Computed values

DFT-HSE06 run on H interstitial defect near the Al₂O₃–Al₀.₂₅Ga₀.₇₅N(0001) interface, 2.4 Å into the Al0.25Ga0.75N from interface 2, the N face, (000-1), of Al0.25Ga0.75N against Al2O3, bonded to 1 N at charge +1, bonded to 2 Al + 1 Ga at charge -1 (remark: one site in one model; this method missed its lab check) finished: (+1/-1) charge transition level above the VBM of Al₀.₂₅Ga₀.₇₅N = 3.26 eV, EC − Et (+1/-1, Al₀.₂₅Ga₀.₇₅N) = 0.45 eV, thermodynamic charge-state transition energy (+1/-1) measured from the valence band top of amorphous Al₂O₃ = 4.29 eV, depth of the (+1/-1) defect level below the conduction band edge of amorphous Al₂O₃ = 1.14 eV
optB88-vdW on rev-vdW-DF2 geometries run on Ni(111) (clean surface), ordered monolayer of the alkyne C12H5F17 (R-C≡CH → RCC* + ½ H2, R = 1H,1H,2H,2H-perfluorodecyl), 3.21 molecules/nm², 1 per cell (remark: not checked against measurements; noisy by about 0.05 eV) finished: work function Φ of the uncoated substrate = 5.38 eV
RPBE on r2SCAN+rVV10 geometries run on single Mn adatom on free-standing pristine graphene under 2% biaxial tensile strain (remark: the same calculation in r2SCAN+rVV10 missed its lab check; may not be converged) finished: binding strength at the deepest site, measured from the isolated atom (positive if bound) = -0.09 eV, penetration transition-state energy vs. free atom = 7.32 eV
r2SCAN on HSE06 geometries run on β-Ga2O3 in C2/m, Ti on Ga's site, charge 0, spin 1/2, on the Ga site with 6 O at a mean 2.00 Å, about Cs symmetry, nucleus: Ga with 4 O at 1.82 to 1.86 Å, 3.32 Å from the atom with the most spin, mean of 2 alike (remark: rough, as it's sensitive to the k-mesh; the isotropic part lacks core polarization; in a test radical the isotropic part was over 25% off the all-electron value) finished: A_iso(⁶⁹Ga) = 44.1 MHz, b(⁶⁹Ga) (axial hf term, A∥ = a + 2b) = 1.29 MHz
optB86b-vdW on r2SCAN geometries run on RhSi in Pnma, Fe migration by the vacancy mechanism, on Rh's site, paired with a vacancy of Rh, axes b < a < c, rich limits set by the pure elements or spontaneous vacancies, ignoring other compounds (remark: the same calculation in r2SCAN missed its lab check; an upper bound; diffusion in real samples may be far faster) finished: activation energy for diffusion including vacancy formation in the rhodium-rich limit = 5.19 eV, activation energy for diffusion including vacancy formation in the silicon-rich limit = 3.62 eV
DFT-HSE06 run on an N vacancy with added 2 F near the interface of Si3N4 on the polar faces of GaN, 1.2 Å into the amorphous Si3N4 from interface 1, the Ga face, (0001), of GaN against Si3N4 (remark: one site in one model; not checked against measurements) finished: total detachment energy of 2 F to free atoms at unchanged charge state +1 = 10.04 eV, binding energy relative to 2 free F atoms (positive if bound), Fermi level at the VBM of GaN = 8.33 eV, binding energy vs. 2 free F atoms (bound if > 0), Fermi energy at the centre of the GaN gap = 10.04 eV, binding energy relative to 2 atomic F (positive if bound), EF = E_VBM + Eg of GaN = 9.23 eV
r2SCAN+rVV10 run on a Si dangling bond (backed by two N and one O) near the interface of Si4O5N2 on Si(001), 1.9 Å into the amorphous Si4O5N2 from interface 1, total charge 0, reaction: Si• + H2S → Si-SH + H (remark: one path at one site in one model; not checked against measurements) finished: energy barrier from the initial state to the transition state = 0.59 eV, ETS − EFS = 0.04 eV, reaction energy = 0.55 eV
DD-RSH-CAM run on zinc-blende ZnS in F-43m, Ba on Zn's site (remark: a charge may not be stable) finished: ZPL (e⁻ capture at q = +1) = 3.40 eV, Franck–Condon shift for electron capture at charge +1 = 0.73 eV, mean phonon energy ħω for electron capture at q = +1 = 27 meV, Huang–Rhys factor (lower bound) for electron capture in the +1 charge state = 27.0, classical energy barrier to non-radiative electron capture by the defect in charge state +1 = 2.44 eV, PL band maximum ħω_max for radiative capture of a CBM electron in charge state +1 = 2.67 eV
r2SCAN ΔSCF on r2SCAN+rVV10 geometries run on surface-hydroxylated m-ZrO₂(-111) (4.5 OH_br/nm²), surface Zr atom (bonded to 6 O, and to N of the adsorbate; 1.3 Å below the adsorbate-free surface's top heavy atom) beside the adsorbed product of the step O-H* + O-Zr(NMe2)3* → (O)2Zr(NMe2)2* + HNMe2 (earlier: Zr(NMe2)4 binds at O-H and loses NMe2 as HNMe2), surface coverage 0.75 nm⁻² (remark: its lab check passed, but had no case like this; the product may have lower forms; less sure for a transition metal in a compound) finished: ΔBE(Zr 3d5/2) vs. the substrate peak = -0.12 eV, initial-state Zr 3d5/2 chemical shift referenced to the substrate signal = -0.09 eV, relaxation contribution to the Zr 3d5/2 chemical shift with respect to the substrate peak = -0.03 eV
transition-state theory on ωB97M-V//r2SCAN+rVV10 run on ZnF₂ (110) surface, ligand transfer F* + SnCl4 → Cl* + SnFCl3, which hands Cl to a top Zn atom (originally bonded to 5 F), surface area of 1.65 nm² per cell (remark: r2SCAN+rVV10 missed its lab check on barriers; a higher saddle may lie on the way; the products lie above the transition state) finished: log10(k/s⁻¹) from the adsorbed state at 150 °C = 10.0, log10(k/s⁻¹) from the adsorbed state at 250 °C = 10.4, log10(k/s⁻¹) from the adsorbed state at 350 °C = 10.7
DFT-PBEsol run on (101) surface of α-cristobalite SiO₂ with 4.9 Q³ silanols/nm², band of the bend of CH bonded to two C and Ru (mixed with the C-C stretch of CH bonded to two C and Ru; the 2nd highest in wavenumber of 3 such; 3 modes per cell) at the reacting site before the step O-Ru(EtCp)* + N2H4 → O-Ru(NHNH2)* + EtCpH (earlier: Ru(EtCp)(dmpd) binds at O-H and loses dmpd as Hdmpd; dmpd = 2,4-dimethylpentadienyl), in-plane cell area of 1.6 nm² (remark: such values missed their lab check in r2SCAN+rVV10; another conformer than in r2SCAN+rVV10) finished: harmonic vibrational frequency (intensity-weighted average) = 995 cm-1
PBE0-D3(BJ)//ωB97X-D3(BJ) run on the gas-phase ion-pair formation e⁻ + SbCl2(SMe) → SbCl2⁻ + SMe⁺ (rearranged) + e⁻ (remark: not checked against measurements; a ground state's spin is unsure) finished: 0 K thermochemical threshold energy = 8.73 eV